We ran SG4 on CsHBr2 (I4/mcm) and found that its elastic stiffness c33 is 13.06 GPa, its elastic stiffness c44 is 4.04 GPa, its Voigt-Reuss-Hill Poisson ratio ν_VRH is 0.282, its longitudinal sound velocity vl (polycrystalline) is 2.032 km s⁻¹, its polycrystalline shear wave velocity is 1.120 km s⁻¹ and its Debye temperature from elastic constants is 113.7 K. When LaLuN2 (P4/mmm) is calculated with DFT (r2SCAN), the elastic stiffness c33 is 282.9 GPa, the elastic stiffness c44 is 104.8 GPa, the Voigt-Reuss-Hill Poisson ratio ν_VRH is 0.232, the longitudinal sound velocity vl (polycrystalline) is 5.659 km s⁻¹, the polycrystalline shear wave velocity is 3.344 km s⁻¹ and the Debye temperature from elastic constants is 436.1 K. When Y3PtAg2 (P4/mmm) is calculated with DFT (r2SCAN), the elastic stiffness c33 is 118.2 GPa, the elastic stiffness c44 is 33.62 GPa, the Voigt-Reuss-Hill Poisson ratio ν_VRH is 0.323, the longitudinal sound velocity vl (polycrystalline) is 3.963 km s⁻¹, the polycrystalline shear wave velocity is 2.027 km s⁻¹ and the Debye temperature from elastic constants is 238.1 K. When Sr2RuPt3Si4 (P-4m2) is calculated with hybrid DFT (HSE06), the elastic stiffness c33 is 163.6 GPa, the elastic stiffness c44 is 69.87 GPa, the Voigt-Reuss-Hill Poisson ratio ν_VRH is 0.283, the longitudinal sound velocity vl (polycrystalline) is 4.827 km s⁻¹, the polycrystalline shear wave velocity is 2.655 km s⁻¹ and the Debye temperature from elastic constants is 336.8 K. When BiAlCl6 (R-3) is calculated with DFT (r2SCAN), the elastic stiffness c33 is 64.42 GPa, the elastic stiffness c44 is 30.17 GPa, the Voigt-Reuss-Hill Poisson ratio ν_VRH is 0.228, the longitudinal sound velocity vl (polycrystalline) is 3.911 km s⁻¹, the polycrystalline shear wave velocity is 2.320 km s⁻¹ and the Debye temperature from elastic constants is 263.4 K. We ran DFT (PBEsol) on Sc4Sb2SiP (P-3m1) and found that its elastic stiffness c33 is 132.7 GPa, its elastic stiffness c44 is 70.59 GPa, its Voigt-Reuss-Hill Poisson ratio ν_VRH is 0.304, its longitudinal sound velocity vl (polycrystalline) is 5.265 km s⁻¹, its polycrystalline shear wave velocity is 2.793 km s⁻¹ and its Debye temperature from elastic constants is 334.1 K. We ran DFT (PBEsol) on BaNi3Si (P4/nmm) and found that its elastic stiffness c33 is 160.3 GPa, its elastic stiffness c44 is 49.54 GPa, its Voigt-Reuss-Hill Poisson ratio ν_VRH is 0.344, its longitudinal sound velocity vl (polycrystalline) is 4.542 km s⁻¹, its polycrystalline shear wave velocity is 2.212 km s⁻¹ and its Debye temperature from elastic constants is 290.6 K. We ran DFT (r2SCAN) on SrAu3Ga2 (P6/mmm) and found that its elastic stiffness c33 is 160.5 GPa, its elastic stiffness c44 is 32.10 GPa, its Voigt-Reuss-Hill Poisson ratio ν_VRH is 0.350, its longitudinal sound velocity vl (polycrystalline) is 3.363 km s⁻¹, its polycrystalline shear wave velocity is 1.617 km s⁻¹ and its Debye temperature from elastic constants is 197.2 K. We ran optB86b-vdW on carbon bisulfide (CS2) (P4_2/mnm) and found that its elastic stiffness c33 is 9.62 GPa, its elastic stiffness c44 is 3.45 GPa and its Voigt-Reuss-Hill Poisson ratio ν_VRH is 0.363. We ran DFT (PBEsol) on ScPt5P (P4/mmm) and found that its elastic stiffness c33 is 380.8 GPa, its elastic stiffness c44 is 68.29 GPa, its Voigt-Reuss-Hill Poisson ratio ν_VRH is 0.337, its longitudinal sound velocity vl (polycrystalline) is 4.620 km s⁻¹, its polycrystalline shear wave velocity is 2.292 km s⁻¹ and its Debye temperature from elastic constants is 308.7 K. We ran DFT (PBEsol) on Sr5Bi2OSe (P4/mmm) and found that its elastic stiffness c33 is 81.64 GPa, its elastic stiffness c44 is 21.54 GPa, its Voigt-Reuss-Hill Poisson ratio ν_VRH is 0.234, its longitudinal sound velocity vl (polycrystalline) is 3.707 km s⁻¹, its polycrystalline shear wave velocity is 2.184 km s⁻¹ and its Debye temperature from elastic constants is 228.7 K. We ran DFT (r2SCAN) on HgSnSe (P3m1) and found that its elastic stiffness c33 is 20.26 GPa, its elastic stiffness c44 is 9.13 GPa, its Voigt-Reuss-Hill Poisson ratio ν_VRH is 0.344, its longitudinal sound velocity vl (polycrystalline) is 2.140 km s⁻¹, its polycrystalline shear wave velocity is 1.044 km s⁻¹ and its Debye temperature from elastic constants is 113.5 K.